{"compound": "Li₂KF₃", "space_group": "Immm", "system": "+1.6% biaxial strain in the (010) plane", "method": "PET-MAD-S 1.6 (machine-learned potential)", "lowest Γ-point phonon frequency excluding acoustic modes (imaginary reported as negative) [cm-1]": 125.7}